Calculated properties

With HISS+SOC, we obtain for ScNi5Al4 in P4/mmm a DOS within ~0.2 eV of E<sub>F</sub> of 0.349 states/eV per atom.